Computed values

At the a hydrogen-like model (on r²SCAN's band mass) level, P on Ge's site in type-I clathrate Ge [Pm-3n] (remark: a hydrogen-like estimate) shows a HSE06 phosphorus donor ionization energy of 0.07 eV and a HSE06 trap depth of the deepest defect level, relative to the nearest band edge of 0.07 eV.